Calculations on MoSiC2 (space group P3m1) (at 12 GPa) with GGA-PBEsol yield a relative volume change of -4.702 %.
With GGA-PBEsol, we obtain for RbLiAu2 (space group P4/mmm) (at 2 GPa) a relative volume change of -5.794 %.
With GGA-PBEsol, we obtain for ordered Sn0.25Si1.75GeC (space group P3m1) (pressure: 10 GPa) (remark: doubtful: the cells may differ in a second way, such as a distortion that only some of them made, so their differences needn't come from the stated change) a relative volume change of -9.136 %.
With GGA-PBEsol, we obtain for PbSrZrSnO6 (space group P4/mmm) (at 7.5 GPa) a relative volume change of -4.108 %.